DFT results

Mg₂ZnSb₂ in P3m1, trigonal by r²SCAN+rVV10 → formation energy -0.33 eV per atom
LiMgPdCu in P4/nmm by DFT (PBEsol) → formation energy -0.28 eV per atom
PuCrH9 in P-6m2 by r2SCAN meta-GGA → formation energy -0.12 eV per atom
K₃YCr₂O₆ in C2/m, monoclinic by r²SCAN+U → formation energy -2.40 eV per atom
Na₂Hf(OH)₆ in R3̄, rhombohedral by r²SCAN+rVV10 → formation energy -1.80 eV per atom
chalcopyrite silver indium selenide by r²SCAN+rVV10 → formation energy -0.50 eV per atom; vs experimental value: formation enthalpy -241.8 kJ/mol
Tl₂TiWO₆ in R3m, rhombohedral by HSE06 hybrid DFT → formation energy -1.90 eV per atom
BaZn₂Sb₂ in Pnma, orthorhombic by r²SCAN+rVV10 → formation energy -0.67 eV per atom
iron dioxide in P4₂/mnm, tetragonal, spin-restricted by r2SCAN meta-GGA → formation energy -1.22 eV per atom
LuHgF₃ in Pm3̄m, cubic by r2SCAN meta-GGA → formation energy -3.30 eV per atom
LuCu₂ScS₄ in Pmc2₁, orthorhombic by r2SCAN meta-GGA → formation energy -1.52 eV per atom
CsKAu₂Cl₆ in I4̄m2, tetragonal by HSEsol → formation energy -1.10 eV per atom
SrFeH₈ in I4̄m2, tetragonal by r2SCAN meta-GGA → formation energy -0.21 eV per atom
CaThF₆ in P2₁/m, monoclinic by r2SCAN meta-GGA → formation energy -4.39 eV per atom
Cs5Co2Fe2O9 in P1 by r²SCAN+rVV10 → formation energy -1.62 eV per atom
Cs₂RbScBr₆ in Fm3̄m, cubic by r2SCAN meta-GGA → formation energy -2.03 eV per atom